Calculated properties

Ba5Al2Si2 (Immm), (001) surface / r2SCAN / electron work function 2.26 eV
AgRhTe4 (P2_1/c) / r2SCAN+rVV10 / V/N 25.1 Å^3/atom
In5P3Te3 (Pmm2) / HSE06 / calculated minimum direct band gap 0.31 eV / calculated band gap with SOC 0.29 eV
Pt2Si3(0001) surface (P6_3/mmc) / r2SCAN / electron work function 4.34 eV